First-principles data

ZrMoS2SeTe in P1 / DFT-LDA (remark: doubtful: it includes the strain energy of another functional's geometry) / energy of mixing from Mo2S2SeTe and Zr2S2SeTe in the Cm structure: 60.61 meV/atom